Calculated properties

r2SCAN+rVV10 run on pristine m-WO3(001) after substitution of S for 0.9 O/nm², reaction O(surface) + H2S(g) → S(surface) + H2O(g), lateral cell area of 1.08 nm² (remark: not checked against measurements) finished: mean reaction energy between zero coverage and this coverage = 0.11 eV
RPBE//r2SCAN+rVV10 run on reconstructed clean C54-TiSi2(001) after adsorption of 30.6 F per nm², reaction 1/2 F2(g) → F(surface), lateral cell area of 1.57 nm² (remark: not checked against measurements; a rebuilt layer, which a real surface needn't reach) finished: mean reaction energy between zero coverage and this coverage = -3.68 eV, interval-averaged reaction energy (coverage from 23.0/nm² to the current coverage) = -3.55 eV
rev-vdW-DF2//r2SCAN+rVV10 run on initially bare GaAs(110), after adsorbing 1.5 F per nm², reaction HF(g) → F(surface) + 1/2 H2(g), 1.35 nm² cell (remark: r2SCAN+rVV10 missed its lab check on metals; a rebuilt layer, which a real surface needn't reach) finished: mean reaction energy between zero coverage and this coverage = -0.40 eV
rev-vdW-DF2//r2SCAN+rVV10 run on 4H-SiC(000-1)–H (one H per topmost C) after F substitution at 1.0 sites per nm², reaction H(surface) + HF(g) → F(surface) + H2(g), lateral cell area of 0.98 nm² (remark: r2SCAN+rVV10 missed its lab check on metals; on the hexagonally stacked one of this polytype's two terraces) finished: mean reaction energy between zero coverage and this coverage = 1.26 eV